bare Ru(0001), tricarbonyl(trimethylenemethane)ruthenium adsorbed on a full inhibitor layer of butanethiol (bound by BuSH → C4H9S* + ½ H2; 5.7 per nm²), 1.57 nm² cell; r²SCAN+rVV10; shortest distance from the molecule's C to an inhibitor's H 2.79 angstrom; h(Ru) of the precursor above the uppermost heavy atom of the unperturbed layer 3.1 angstrom; Bader net charge of the adsorbate -0.01 e